DFT (r2SCAN) gives Cl9Cu2MgRb3 [P-3m1] an electron density of states mass of 1.6 m_e, an effective density of conduction states at 300 K of 4.9e+19 per cm³, a distance to the next conduction band of its spin of 0.00 eV, a hole mass of 1.6 m_e, a hole density of states mass of 2.2 m_e and an effective density of valence states at 300 K of 8.4e+19 per cm³.
DFT (r2SCAN) predicts that Mo3O12Rb2Th [C2/c] has an electron density of states mass of 7.2 m_e, an effective density of conduction states at 300 K of 4.9e+20 per cm³, a distance to the next conduction band of 0.02 eV, a hole mass of 9.2 m_e, a hole density of states mass of 11 m_e and an effective density of valence states at 300 K of 9.2e+20 per cm³.